First-principles data

Compound	Symmetry	Case	Functional	Remark	Result
Ti3Zn2O	P4132	(001) surface, 8.4 Å film	HISS	-	theoretical band gap 0.00 eV
V5W4Cr	P4/mmm	(110) surface, 8.5 Å film	DFT-HSE06	doubtful: it includes the strain energy of another functional's geometry	surface energy 3.21 J/m2
YAlN2	P-4m2, tetragonal	-	mBJ	-	theoretical widest gap near the Fermi level 2.117 eV; theoretical gap between filled and empty levels 2.117 eV
InGa2N3	Pmn2_1, orthorhombic	-	BEEF-vdW	-	theoretical widest gap near the Fermi level 0.444 eV; theoretical gap between filled and empty levels 0.444 eV